breaking of the silicon-silicon bond in Si(OH)₃-SiH₃ (a molecular model of silicon) by liquid water, 1 further explicit water, in pure water, associative path by r²SCAN-D4/SMD//B3LYP-D4 (remark: this method missed its lab check) -> Gibbs energy barrier at 25 °C (largest rise from the reactants or any minimum reached first) 107.4 kJ/mol, log10 of the Eyring rate per bond in s⁻¹ (25 °C, in pure water) -6.0
the aqueous cleavage of the Si-O bond of Si(OH)3-OAs(OH)2 (a cluster model of arsenic-doped oxide) by water (helped by H3PO4), 3 further explicit waters, etchant at 1 mol/L, an alternative to the lowest path found, associative path by LC-ωPBE-D3(BJ)/SMD//B3LYP-D4 (remark: this method missed its lab check) -> Gibbs energy barrier at 25 °C (largest rise from the reactants or any minimum reached first) 79.1 kJ/mol
aqueous cleavage of the Si-O bond of Si(OH)-O at a corner of the cube Si8O12, whose other corners bear H (a cluster model of SiO2) by HF, extra explicit waters: 3, etchant: 1 M, mechanism: associative by PBE0-D3(BJ)/SMD//B3LYP-D4 (remark: this method missed its lab check) -> Gibbs energy barrier at 25 °C (largest rise from the reactants or any minimum reached first) 62.5 kJ/mol, log10 of the Eyring rate per bond in s⁻¹ (25 °C, 1 mol/L of etchant) 1.9
reaction Si(OH)₃-OAl(OH)₂(H₂O) + H2O (aqueous Si–O cleavage, Al silicate cluster model), alternative associative route rather than the lowest found, in neat water with 3 additional explicit waters by LC-ωPBE-D3(BJ)/SMD//B3LYP-D4 (remark: this method missed its lab check; the metal has fewer neighbors than in many solids, so may react far more easily than its film; the metal may hold too few waters; forms with a further bridge, which can be much lower, were left out) -> Gibbs energy barrier at 25 °C (largest rise from the reactants or any minimum reached first) 81.9 kJ/mol
cleavage of the Si–Sn bond by aqueous F⁻ in the SiF₃-SnH₃ cluster model of SiGeSn, 3 additional explicit H₂O, etchant at 1 mol L⁻¹, alternative pathway (associative) rather than the lowest found by LC-ωPBE-D3(BJ)/SMD//B3LYP-D4 (remark: this method missed its lab check; rough, as a constrained structure stands in for a saddle) -> Gibbs energy barrier at 25 °C (largest rise from the reactants or any minimum reached first) 44.6 kJ/mol
bond-breaking attack of aqueous HF₂⁻ on the Si–Cl bond of a Si(OSiH₃)₃-Cl cluster modeling a residual Cl impurity in SiO₂, extra explicit waters: 3, etchant: 1 M, mechanism: associative by r²SCAN-D4/SMD//B3LYP-D4 (remark: this method missed its lab check) -> Gibbs energy barrier at 25 °C (largest rise from the reactants or any minimum reached first) 37.4 kJ/mol, log10 of the Eyring rate per bond in s⁻¹ (25 °C, 1 mol/L of etchant) 6.2
aqueous Si–N bond cleavage in Si(NH₂)₂(OH)-N(SiH₃)₂ (Si3N4 cluster model) by H2O with the assistance of H₃PO₄, 3 additional explicit H₂O, etchant at 1 mol L⁻¹, alternative pathway (associative) rather than the lowest found by ωB97M-V/SMD//B3LYP-D4 (remark: this method missed its lab check; ωB97M-V's Si-N barriers are far below those from measured etch rates) -> Gibbs energy barrier at 25 °C (largest rise from the reactants or any minimum reached first) 81.5 kJ/mol
the aqueous cleavage of the Si-O bond of Si(OSiH3)F2-OSiH3 (a cluster model of SiO2) by HF2⁻, 3 further explicit waters, etchant at 1 mol/L, associative path by LC-ωPBE-D3(BJ)/SMD//B3LYP-D4 (remark: this method missed its lab check) -> Gibbs energy barrier at 25 °C (largest rise from the reactants or any minimum reached first) 33.8 kJ/mol, log10 of the Eyring rate per bond in s⁻¹ (25 °C, 1 mol/L of etchant) 6.9
Si–N scission reaction between F⁻ and a water-solvated silicon nitride cluster (Si(NH₂)₂(OH)-N(SiH₃)₂), extra explicit waters: 3, etchant: 1 M, mechanism: associative by LC-ωPBE-D3(BJ)/SMD//B3LYP-D4 (remark: this method missed its lab check; ωB97M-V's Si-N barriers are far below those from measured etch rates) -> Gibbs energy barrier at 25 °C (largest rise from the reactants or any minimum reached first) 98.9 kJ/mol, log10 of the Eyring rate per bond in s⁻¹ (25 °C, 1 mol/L of etchant) -4.5
the aqueous oxidation of the Si-Si bond of SiH2(OH)-SiH2F (a cluster model of silicon) by peracetic acid, 3 further explicit waters, etchant at 1 mol/L, multistep oxidation by ωB97M-V/C-PCM//B3LYP-D4 (remark: this method missed its lab check) -> Gibbs energy barrier at 25 °C (largest rise from the reactants or any minimum reached first) 75.2 kJ/mol, log10 of the Eyring rate per bond in s⁻¹ (25 °C, 1 mol/L of etchant) -0.4
the aqueous oxidation of the Si-Ge bond of SiF3-GeH3 (a cluster model of SiGe) by peracetic acid, 3 further explicit waters, etchant at 1 mol/L, multistep oxidation by r²SCAN-D4/SMD//B3LYP-D4 (remark: this method missed its lab check; ωB97M-V's barriers for Ge and SiGe are far above those from measured etch rates) -> Gibbs energy barrier at 25 °C (largest rise from the reactants or any minimum reached first) 26.6 kJ/mol, log10 of the Eyring rate per bond in s⁻¹ (25 °C, 1 mol/L of etchant) 8.1
the aqueous cleavage of the Sc-N bond of Sc(OH)2(H2O)-NHSc(OH)2(H2O) (a cluster model of ScN) by H3PO4, 3 further explicit waters, etchant at 1 mol/L, a path on which the metal first binds the new group by PBE0-D3(BJ)/SMD//B3LYP-D4 (remark: this method missed its lab check; rough, as its top isn't a saddle; the metal has fewer neighbors than in many solids, so may react far more easily than its film; the metal may hold too few waters; ωB97M-V's barriers on metals are below measured ones; forms with a further bridge, which can be much lower, were left out) -> Gibbs energy barrier at 25 °C (largest rise from the reactants or any minimum reached first) 52.8 kJ/mol, log10 of the Eyring rate per bond in s⁻¹ (25 °C, 1 mol/L of etchant) 3.5
oxidation of the Si-Si bond in the silicon cluster model Si(OH)₃-SiH₃ by aqueous H₂O₂/NH₃, nonconcerted oxidation, 3 additional explicit H₂O, 1 M preformed etchant complex by LC-ωPBE-D3(BJ)/SMD//B3LYP-D4 (remark: this method missed its lab check) -> Gibbs energy barrier at 25 °C (largest rise from the reactants or any minimum reached first) 77.9 kJ/mol, log10 of the Eyring rate per bond in s⁻¹ (25 °C, 1 mol/L of preassociated etchant) -0.9
Ge-H bond breaking in GeH₃-H (etchant: HF, solvent: water), 3 additional explicit H₂O, etchant at 1 mol L⁻¹, alternative pathway (associative) rather than the lowest found by LC-ωPBE-D3(BJ)/SMD//B3LYP-D4 (remark: this method missed its lab check; ωB97M-V's barriers for Ge and SiGe are far above those from measured etch rates) -> Gibbs energy barrier at 25 °C (largest rise from the reactants or any minimum reached first) 146.1 kJ/mol
aqueous reaction between the HF₂⁻ anion and SiCl(OH)₂-Cl that breaks the Si–Cl bond, extra explicit waters: 3, etchant: 1 M, mechanism: associative by DLPNO-CCSD(T)/CBS//B3LYP-D4 plus ωB97M-V/SMD solvation (remark: this method missed its lab check) -> Gibbs energy barrier at 25 °C (largest rise from the reactants or any minimum reached first) 37.5 kJ/mol, log10 of the Eyring rate per bond in s⁻¹ (25 °C, 1 mol/L of etchant) 6.2
Si-N bond-breaking reaction in wet etching of silicon nitride (modeled as a Si(NH₂)₂(OH)-NHSiH₃ cluster) by aqueous OH⁻ with N(CH₃)₄⁺, 3 additional explicit water molecules, 1 M preassociated etchant, associative pathway by ωB97M-V/C-PCM//B3LYP-D4 (remark: this method missed its lab check; ωB97M-V's Si-N barriers are far below those from measured etch rates) -> Gibbs energy barrier at 25 °C (largest rise from the reactants or any minimum reached first) 60.0 kJ/mol, log10 of the Eyring rate per bond in s⁻¹ (25 °C, 1 mol/L of preassociated etchant) 2.3